{"formula": "hexagonal LuMnO3", "sg": "P6_3cm, #185", "xc": "HSEsol", "heat of formation [eV per atom]": -2.95}
{"formula": "NaBa4Sb3O12", "sg": "Im-3m, #229", "xc": "HSEsol", "ε_inf": 3.82}